Simulation summary

Ni4Pd2Co3Fe3 (Cm, monoclinic) (+3.6% uniaxial strain along [100]) was studied in PW91, where its density of states within about 0.4 eV of the Fermi energy equals 1.070 states/eV per atom, its spin polarisation near the Fermi level equals -67.17 % and its largest atomic spin magnetic moment equals 2.727 μB.

Within MACE-MPA-0 (machine-learned potential), CuPt-ordered GaInAs2 (R3m, rhombohedral) (-2% biaxial strain in the (0001) plane) is found to have a minimum optical phonon frequency ω_min at the Γ point (imaginary modes negative) of 46.09 cm^-1.

Within DFT (PBEsol), GaBP2 (P-4m2, tetragonal) (at 5 GPa) is found to have a dilatation ΔV/V of -3.819 %.

Sn2NiCu2Ag3 (Pm, monoclinic) was studied in PET-OMat-S (machine-learned potential), where its minimum optical phonon frequency ω_min at the Γ point (imaginary modes negative) equals 47.45 cm^-1.

Ge9Si (I-4m2, tetragonal) (+3.38% shear strain between [001] and [110]) was studied in GFN1-xTB (tight binding), where its calculated band-gap energy equals 0.00 eV.

Within DFT (PBEsol), W3GeSi5 (Cm, monoclinic) (+2.4% biaxial strain in the (001) plane) is found to have a maximum first-shell bond length around silicon of 2.726 Å and a lattice strain perpendicular to the (001) planes of -1.128 %.

Within DFT (r2SCAN), a freestanding sheet of CrNiS2Br2 is found to have a magnetic moment per atom of 0.54 μB per atom.

Within BLYP, Sn3GeO8 (Pmmm) is found to have a directionally averaged hole effective mass (harmonic mean) of 1.611 m₀.

Within DFT (PBEsol), FeLiN (P6_3mc, hexagonal) (remark: doubtful: the gap is so narrow that the bands may be crossed or inverted) is found to have a calculated smallest valence-to-conduction band gap at the same k-point of 0.573 eV.

Within DFT (PBEsol), In2AlN2As (P3m1) is found to have an atomic volume of 17.0 A^3/atom.

Within DFT (r2SCAN), YScMgO4 (Aem2, orthorhombic) (at 6 GPa) is found to have a calculated band-gap energy of 4.16 eV.

AlGaNAs (Pmc2_1, orthorhombic) was studied in MACE-MPA-0 (machine-learned potential) (remark: doubtful: it relaxed to a cell whose proportions differ from the given one's by over 8%), where its E_f equals -0.50 eV per atom.

Within MACE-MPA-0 (machine-learned potential), titanium monosilicide (Cmmm, orthorhombic) (-3.6% uniaxial strain along [001]) is found to have an atomic volume of 14.5 A^3/atom.

PdCo (P3m1, trigonal) (+2% biaxial strain in the (11-20) plane, other dimensions held) was studied in SevenNet-0 (machine-learned potential), where its E_strain equals 11.45 meV per atom and its average in-plane stress (tensile positive) equals 6.416 GPa.

W2MoReS8 (Pmm2) (+1.5% uniaxial strain along [100]) was studied in PBE+D3(BJ), where its maximum first-shell bond length around rhenium equals 2.406 Å and its mean transverse strain ε_trans equals -0.325 %.

A sheet of AgBiCl4 was studied in HSE06@PBE, where its calculated smallest valence-to-conduction band gap at the same k-point equals 3.143 eV.

Ti2PbBaO6 (Pmm2, orthorhombic) (-1.5% biaxial strain in the (100) plane) was studied in DFT (r2SCAN) (remark: doubtful: it relaxed to a cell whose proportions differ from the given one's by over 8%), where its directionally averaged hole effective mass (harmonic mean) equals 1.229 m₀, its E_strain equals 4.090 meV per atom and its average in-plane stress (tensile positive) equals -3.279 GPa.

WNb3O8 (Cmmm, orthorhombic) (at 3 GPa) was studied in DFT (r2SCAN), where its maximum first-shell bond length around tungsten equals 2.027 Å and its dilatation ΔV/V equals -1.133 %.

Ge2SeTe (P4/mmm, tetragonal) was studied in DFT (PBEsol) (remark: without LO-TO splitting), where its highest-frequency Γ mode without LO–TO splitting equals 103 cm^-1.

Within SevenNet-l3i5 (machine-learned potential), Ge2ZrHfO6 (P4/mmm, tetragonal) (remark: without LO-TO splitting) is found to have a highest-frequency Γ mode without LO–TO splitting of 794 cm^-1.

indium zinc sulfide (Ama2, orthorhombic) was studied in DFT (r2SCAN), where its mass per unit volume equals 4.147 g cm⁻³, its mean distance to the closest neighbouring atom equals 2.401 Å, its lattice parameter a equals 7.784 Å, its b equals 7.773 Å and its length of lattice vector c equals 11.20 Å. In experiments on ZnIn2S4 ((III)a layered polytype, R3m), the density is 4.38 g/cm³.

Within DFT-LDA, IrNb2ZrSi4 (Pm, monoclinic) (remark: doubtful: it includes the strain energy of another functional's geometry) is found to have an E_f of -0.60 eV per atom.

A sheet of In2ScSbSe2Te4 was studied in DFT (PBE) (remark: doubtful), where its ionisation energy equals 5.48 eV.

Within LAK, PtCoPd (I4mm) is found to have a density of states within about 0.2 eV of the Fermi energy of 0.590 states/eV per atom, a mean magnitude of the group velocity on the Fermi surface of 5.503 10⁵ m/s, a spin polarisation near the Fermi level of -52.42 % and a largest atomic spin magnetic moment of 2.275 μB.